Computed values

- Ta2NbVC3 (Cm), on the lattice of Ta2HfVC3: PBEsol reflectance at 589 nm 54.41 %, refractive index at 589 nm 3.754, extinction coefficient at 589 nm 3.215, refractive index at 193 nm 2.011, extinction coefficient at 193 nm 2.340
- Ga4 N3 P1 (R3m): MS0 reflectance at 589 nm 18.67 %, refractive index at 589 nm 2.521, extinction coefficient at 589 nm 0.045, refractive index at 193 nm 2.706, extinction coefficient at 193 nm 2.058
- C5 Ge1 Pb5 Sn1 (Pmm2): PBEsol reflectance at 589 nm 38.64 %, extinction coefficient at 589 nm 1.648, refractive index at 193 nm 1.524, extinction coefficient at 193 nm 2.268
- CuAu-ordered CuInS2 (P-4m2), +1% uniaxial strain along [110], other dimensions held: r2SCAN0 reflectance at 589 nm 23.87 %, refractive index at 589 nm 2.909, extinction coefficient at 589 nm 0.069, refractive index at 193 nm 2.961, extinction coefficient at 193 nm 1.345 [measured: unstrained CuInS2 (chalcopyrite, I-42d): refractive index = 2.6]